r2SCAN+rVV10 predicts that a free-standing (111) film of 5 cation layers cut from polar orthorhombic (Pca21) HfO2 (polar axis c, with 1 × (O replaced by 2 F) on each face per 45 Å² cell) (remark: not checked against measurements) has a mean bond length of O bound to 3 cations (at the polarization's negative face) of 2.12 Å, a mean Bader charge of O bound to 3 cations (at the polarization's negative face) of -1.32 e, a mean bond length of O bound to 4 cations (at the polarization's negative face) of 2.20 Å and a mean Bader charge of O bound to 4 cations (at the polarization's negative face) of -1.35 e.
r2SCAN+rVV10 predicts that a free-standing (111) film of 5 cation layers cut from polar orthorhombic (Pca21) ZrO2 (polar axis c, with 1 × (3 O replaced by 2 N) on each face per 46 Å² cell) (remark: not checked against measurements; it may have no barrier to the lower form; only metastable) has a mean bond length of O bound to 3 cations (at the polarization's positive face) of 2.21 Å, a mean Bader charge of O bound to 3 cations (at the polarization's positive face) of -1.36 e, a mean bond length of O bound to 4 cations (at the polarization's positive face) of 2.18 Å and a mean Bader charge of O bound to 4 cations (at the polarization's positive face) of -1.35 e.
r2SCAN+rVV10 predicts that a free-standing (112) slab of tetragonal (P42/nmc) Hf0.5Zr0.5O2 with 8 cation layers (3.6 x 3.6 x 5.2 Å reference cell for hkl, interleaved Hf and Zr planes, top and bottom surfaces each with 1 H2O adsorbed per 37 Å² cell) (remark: not checked against measurements; it may have no barrier to the lower form; sensitive to the arrangement of H; only metastable) has a mean bond length of O bound to 3 cations (at the face with the higher vacuum level) of 2.09 Å, a mean Bader charge of O bound to 3 cations (at the face with the higher vacuum level) of -1.31 e, a mean bond length of OH bound to 1 cation (at the face with the higher vacuum level) of 1.96 Å and a mean Bader charge of OH bound to 1 cation (at the face with the higher vacuum level) of -0.63 e.
r2SCAN+rVV10 gives a free-standing θ-Al2O3(100) slab (C2/m) with 6 cation layers (-2% biaxially strained bare slab, indexed to a 11.8 × 2.9 × 5.6 Å cell) (remark: not checked against measurements) a mean bond length of O bound to 3 cations (at the surface) of 1.85 Å and a mean Bader charge of O bound to 3 cations (at the surface) of -1.66 e.